Computed values

HSE gives zinc gallate (ZnGa2O4) (Imma, #74) a volume of 10.3 Å³/atom.
LDA predicts that AgCaZn2 (R3m, #160) has a volume of 19.3 Å³/atom.
HSE gives VW3 (Cmmm, #65) (remark: without LO-TO splitting) a top optical phonon of 274 cm-1.
LDA+SOC gives GePbTe4 (I422, #97) ((001)-plane biaxial strain: +1%) a density of states within about 0.2 eV of the Fermi level of 0.207 states/eV per atom.
AM05+SOC gives CaH6Mg2 (P4/mmm, #123) (remark: without LO-TO splitting) a top optical phonon of 1719 cm-1.
HSE predicts that GeIn2Se4Sn (P2/m, #10) has an elastic Debye temperature of 210.8 K.
optB86b-vdW gives NiPdV (P-6m2, #187) an energy of formation of -0.14 eV/atom.
r2SCAN+rVV10 predicts that Al3Ni5 (Cmmm, #65) ((010)-plane biaxial strain: +1%) has a volume of 11.4 Å³/atom.